We ran HSE06 hybrid DFT on the Ga_As defect near the Al2O3/In0.5Ga0.5As(001) interface with cation termination (7.9 Å into the In0.5Ga0.5As from interface 2, the lower cation-terminated (001) face of In0.5Ga0.5As against Al2O3, at a site bonded to 2 Ga + 2 In) (remark: one site in one model; shallow levels aren't counted) and found that its stable charge with the Fermi level at the VBM of In0.5Ga0.5As is 0.00 e and its stable charge with the Fermi level at the CBM of In0.5Ga0.5As is -1 e. We ran r2SCAN meta-GGA on an O atom (bonded to 1 In, 1 Ga and 1 Zn; 2.78 Å from the defect) at an O vacancy holding one H (charge +1; as H on metal; the missing O was bonded to 1 In, 1 Ga and 2 Zn; nearest metals Ga at 1.8 Å, Zn at 2.2 Å, In at 2.5 Å, Zn at 2.9 Å and Ga at 3.2 Å) in amorphous 1:1:2 indium-gallium-zinc oxide (remark: such values missed their lab check; a learned potential made the glass) and found that its quadrupole coupling C_Q of ¹⁷O is 3.49 MHz and its field-gradient asymmetry η is 0.84. We ran ωB97M-V//ωB97X-D3(BJ) on the gas-phase dissociation SbH2(NiPr2)⁻ → SbH(NiPr2)⁻ + H (remark: not checked against measurements; the ion is at best metastable) and found that its dissociation energy at 0 K is 1.21 eV. We ran r2SCAN+rVV10 on the etch step *NiBr + *Br → NiBr2(g) (the Ni is an adatom, and takes Br from the terrace) on Ni(111) with its terrace covered by 4.8 Br per nm² (0.83 nm² cell) and found that its Ni-Br distance at the transition state (a bond that the reaction forms) is 3.02 Å, its Ni-Br distance at the transition state (a bond that the reaction breaks, shorter of two) is 2.46 Å, its Ni-Br distance at the transition state (a bond that the reaction breaks, longer of two) is 2.56 Å and its lower bound on the transition state's imaginary frequency is 77 cm-1. When the reaction Ga(CH3)2* → GaCH3* + CH3* (decomposition of an adsorbed fragment; the group's CH3 moves to a surface Ga atom that is bonded to its site, and its Ga atom bonds to a surface Ga atom that is bonded to its site) at two bonded surface atoms (Ga-CH3 and P-Ga(CH3)2) on otherwise clean GaP(110) (1.25 nm² cell) is calculated with transition-state theory on r2SCAN+rVV10 (remark: this method missed its lab check on barriers), the log10 of the rate constant of crossing the barrier in s⁻¹ (400 °C) is 8.2, the log10 of the rate constant of crossing the barrier in s⁻¹ (550 °C) is 9.0 and the log10 of the rate constant of crossing the barrier in s⁻¹ (700 °C) is 9.5. When the gas-phase conversion of BCl(OCH3)2 to B(OCH3)3 via protonolysis by CH3OH with release of HCl is calculated with ωB97X-D3(BJ), the B-O distance (new bond in the first product) is 1.37 Å, the B-O Mayer bond order (new bond in the first product) is 1.31, the Hirshfeld charge on the B in the first product is 0.30 e, the H-Cl distance (new bond in the second product) is 1.28 Å and the H-Cl Mayer bond order (new bond in the second product) is 0.99. We ran rev-vdW-DF2 on one zirconium atom incorporated on the silicon sublattice of Ti5Si3 at 2.6 Å below the Si/Ti-terminated (0001) face (remark: this method missed its lab check on pure metals) and found that its substitution energy (Zr taken from solid Zr, Si returned to solid Si) is 3.49 eV and its segregation energy (from the like site 5.1 Å deep, negative if this site is favored) is -0.33 eV. We ran PBEsol on HSE06 geometries on an O vacancy (charge 0; 3.1 Å into the amorphous SiO2 from the interface; nearest its centre are Si at 1.4 Å, Si at 1.4 Å and O at 2.2 Å) in a stack of a-ZrO2 on a-SiO2 (remark: atoms' shifts narrowly missed their lab check; one small model of the interface) and found that its initial-state Si 2p binding-energy shift caused by the defect (one atom 1.4 Å from the defect's centre, the lower in value of 2 sorts there) is -0.10 eV, its initial-state Si 2p binding-energy shift caused by the defect (one atom 1.4 Å from the defect's centre, the higher in value of 2 sorts there) is 0.04 eV, its initial-state O 1s binding-energy shift caused by the defect (one atom 2.2 Å from the defect's centre) is 0.20 eV, its initial-state O 1s binding-energy shift caused by the defect (one atom 2.5 Å from the defect's centre) is 0.00 eV, its initial-state O 1s binding-energy shift caused by the defect (one atom 2.6 Å from the defect's centre, the lower in value of 2 sorts there) is -0.05 eV and its initial-state O 1s binding-energy shift caused by the defect (mean over 2 atoms 2.6 Å from the defect's centre, the higher in value of 2 sorts there) is 0.08 eV. When the reaction Al(CH3CH(CH2)CH3)2(MeCp)* → Al(CH3CH(CH2)CH3)(MeCp)* + CH3CH(CH2)CH3* on Al-terminated D023-ZrAl3(110) is calculated with harmonic transition-state theory on RPBE//rev-vdW-DF2, the log10 of the backward rate constant in s⁻¹ (300 °C, per site at unit coverages) is 3.2 and the log10 of the reaction probability per collision from the gas (300 °C) is -12.5. When cleavage on the (10-10) plane of AuSn in P63/mmc (NiAs-type structure, cut between atomic planes 1.26 Å apart, with Sn outermost on both sides) is calculated with r2SCAN meta-GGA, the density of broken bonds is 16.4 per nm² and the longitudinal elastic stiffness along the plane's normal is 108 GPa. When B on Al's site next to Y on Al's site in wurtzite AlN in P63mc (charge +1, Cs symmetry, local vibrational mode: the 2nd highest of 2) is calculated with PBEsol at r2SCAN's lattice, the harmonic wavenumber is 975 cm-1. When an ordered monolayer of C6H6O (R-OH → RO* + H*, R = phenyl, H* on a surface anion) on uncoated wurtzite-phase ZnO (10-10) (3.98 molecules per nm², 2 per cell) is calculated with r2SCAN+rVV10 on rev-vdW-DF2 geometries (remark: not checked against measurements), the reaction energy per molecule (from the uncoated surface and the gas, negative if favourable) is -2.01 eV. When the reaction Al(CH3COO)* + 2 F* → Al vacancy + AlF2(CH3COO)(g) at a top Al atom (originally bonded to 5 F) on 5-fold site of α-AlF3(01-12) (1.92 nm² cell) is calculated with r2SCAN+rVV10 (remark: not checked against measurements), the desorption energy of the etch product is 6.46 eV. When the etch step (*N)2(*NH)SiF + H2O(g) → (*N)(*NH)SiF(OH) + *NH (H2O breaking the Si-N back bond (to *N)) on (0001) surface of β-Si3N4 terminated by F (6.0 nm⁻²) and NH (6.0 nm⁻²) (1.50 nm² cell) is calculated with transition-state theory on RPBE//r2SCAN+rVV10 (remark: r2SCAN+rVV10 missed its lab check on barriers), the log10 of the rate of crossing the barrier in s⁻¹ (from the gas at 1 Torr, per free site, 25 °C) is -29.8, the log10 of the rate of crossing the barrier in s⁻¹ (from the gas at 1 Torr, per free site, 250 °C) is -16.4 and the log10 of the rate of crossing the barrier in s⁻¹ (from the gas at 1 Torr, per free site, 600 °C) is -9.2. When O at a subsurface interstitial site of Al-terminated RuAl(100) (the most weakly bound atom of an adsorbed layer of 5.6 O atoms/nm² (4 per cell), with the others left on the surface, most stable site 2.15 to 4.3 Å deep) is calculated with BEEF-vdW on rescaled rev-vdW-DF2 geometries (remark: the same calculation in rev-vdW-DF2 missed its lab check on pure metals), the energy relative to O on the surface is 2.76 eV. We ran HSE06 hybrid DFT on a Si dangling bond (backed by two Si and one Ge, a centre of the Pb family) with added O near the interface of SiO2 on Si0.75Ge0.25(001) strained to Si (0.9 Å into the Si0.75Ge0.25 from interface 1) (remark: one site in one model; a lower structure may be missing; the passivant also bonds to other atoms; includes a wider rearrangement of the stack; its rebonding leaves an atom further out short of a bond; this method missed its lab check) and found that its transition level above valence band of Si0.75Ge0.25 (+1/0) is 0.12 eV and its transition level above valence band of Si0.75Ge0.25 (0/-1) is 0.88 eV.